DFT results

crystal, case, functional, remark, result
porous organosilicate glass (SiCOH) with two methyl groups to three Si (modelled as Si27C18O45H54), "reaction Si-O + HCl → Si-Cl + H-O of one molecule with one Si-O bond, at one 1.62 Å bond picked as typical, with the attacked Si bonded to 3 O and 1 C, and the leaving O to 2 Si at an angle of 150° to the bond", r2SCAN on r2SCAN+rVV10 geometries, "barely checked against measurements; the glass is a bond-switching model; probably about 0.2 eV too low, to judge by coupled cluster on molecules", barrier height ΔE‡ relative to the infinitely separated molecule and glass 1.35 eV; E_TS − E(lowest state of the molecule beside the bond) 1.59 eV
InGaZnO4 in the amorphous phase, "In atom (bonded to 5 O; to 6 O without the defect; 2.62 Å from the defect) at interstitial H (charge +1; as a hydroxyl; nearest metals Ga at 2.5 Å, In at 2.6 Å, In at 2.7 Å, In at 2.9 Å and Ga at 2.9 Å)", LAK on r2SCAN geometries, "such values missed their lab check, which had only other elements; a learned potential made the glass; includes a lasting rearrangement of the glass", C_Q(¹¹⁵In) 338 MHz
gaseous MnF, -, PBE0-D3(BJ), -, "d(Mn-F), centre to ligand 1.830 Å; intrinsic atomic orbital (IAO) charge of the central Mn atom 0.81 e; q(Mn) of the central atom from Bader analysis 0.78 e"
bare Cu(111), "reaction Zr(NMe2)4 → Zr(NMe2)3* + NMe2* (Zr(NMe2)4 = tetrakis(dimethylamido)zirconium) at a full inhibitor layer of acetylacetone (enol) (bound by Hacac → C5H7O2* + ½ H2; 2.7 per nm²), less one molecule per cell,, 1.48 nm² cell", r2SCAN+rVV10, "the inhibitors move aside, over an unknown barrier", TS bond length of the reacting Zr–N pair 3.05 Å; TS bond length of the reacting Zr–Cu pair 2.86 Å; TS bond length of the reacting N–Cu pair 1.99 Å
gas-phase ion-pair formation e⁻ + GeCl2(OMe) → GeCl(OMe)⁺ + Cl⁻ + e⁻, -, B2GP-PLYP-D3(BJ)//ωB97X-D3(BJ), not checked against measurements, reaction threshold energy from thermochemistry at 0 K 7.92 eV
gaseous GeH3(OtBu), name: (tert-butoxy)germane, r2SCAN-D4//ωB97X-D3(BJ), not checked against measurements; the ion is at best metastable, adiabatic electron affinity (AEA) -0.45 eV; vertical detachment energy of the anion 1.26 eV
unsupported (101) nanosheet comprising 6 cationic layers of t-HfO2 (P42/nmc), "indexed on a 3.6 × 3.6 × 5.2 Å cell, 1×2 cell, bare, doped with 1 Si for Hf per 89 Å² cell, dopants in the second cation layer", r2SCAN+rVV10, this method missed its lab check, seg. energy vs. mid-slab position (negative = favourable) -0.242 eV per Si
amorphous SiO2 with 4.1 OH per 100 Å² of surface, "reaction O-H* + Ru(PhEt)(Et-chd) → O-Ru(PhEt)(Et-chd·H)* (Ru(PhEt)(Et-chd) = (1-ethyl-1,4-cyclohexadiene)(ethylbenzene)ruthenium) at a full inhibitor layer of bis(dimethylamino)dimethylsilane (bound by SiMe2(NMe2)2 + H* → SiC4H12N* + C2H7N; 2.1 per nm²), less one molecule per cell,, A = 1.45 nm², P = 10 Pa", transition-state theory on rev-vdW-DF2//r2SCAN+rVV10, "not checked against measurements; a spectator ligand has slipped on or left its metal; one patch of a glass that a learned potential made; the product can fall back, so it assumes a further step that takes 1 s; the reference layer relaxed to a lower form; the slab has a lower form; with estimated vibrations", "log10 of net reaction events per site per second at 150 °C, disregarding competing reactions -19.5; log10 of net reaction events per site per second at 250 °C, disregarding competing reactions -18.9; log10 of net reaction events per site per second at 350 °C, disregarding competing reactions -18.5"
"thermal-mode ALD of TaSi2, step 1 TaBr5, step 2 SiH4, step 3 H2, on the Si-terminated TaSi2(10-12) growth surface", "doses: 10 Pa for 2 s then 100 Pa for 10 s then 100 Pa for 10 s, with 5 s purges", a mean-field microkinetic model on rev-vdW-DF2 (worse than guessing on published processes), "this model missed its lab check; some by-products' volatility is assumed; saturation is unsure, as dense layers rebuild the surface; self-limited growth; the amount may depend on the film's assumed reach", net per-cycle Si growth at 400 °C 2.6 atoms/nm²; net per-cycle Ta growth at 400 °C 1.3 atoms/nm²
gas-phase dissociative ionization e⁻ + CF2=CFCH=CH2 → CF2CFCHCH⁺ (rearranged) + H + 2 e⁻, "parent molecule: 1,1,2-trifluoro-1,3-butadiene", r2SCAN-D4//ωB97X-D3(BJ), -, reaction threshold energy from thermochemistry at 0 K 11.74 eV
otherwise H-terminated Si(001)-(2×1), "reaction AsH2C(CH3)3(g) → AsHC(CH3)3* + H* (dissociative adsorption; AsHC(CH3)3 goes to the Si atom and H to the Ge atom) at the two atoms of one dimer (bare Si and bare Ge), surface cell area 2.36 nm²", transition-state theory on RPBE//r2SCAN+rVV10, r2SCAN+rVV10 missed its lab check on barriers, "log₁₀ of the first-order rate constant for reaction from the adsorbed state, in s⁻¹, at 400 °C 9.2; log₁₀ of the first-order rate constant for reaction from the adsorbed state, in s⁻¹, at 600 °C 10.1; log₁₀ of the first-order rate constant for reaction from the adsorbed state, in s⁻¹, at 800 °C 10.6; log₁₀ of the first-order rate constant for reaction from the adsorbed state, in s⁻¹, at 1000 °C 11.0"
hexafluoroacetylacetone (enol) adsorbed on bare RuAl(110), "coverage 1.00 per nm², intact", r2SCAN+rVV10, -, shortest bond length between an O atom of the adsorbate and an Ru atom of the surface 2.20 Å; shortest bond length between an C atom of the adsorbate and an Ru atom of the surface 2.09 Å; shortest bond length between an O atom of the adsorbate and an Al atom of the surface 1.92 Å; largest Δd(C-O) on adsorption 0.138 Å; largest change in carbon-carbon bond length on adsorption 0.080 Å; largest Δd(O-H) on adsorption -0.041 Å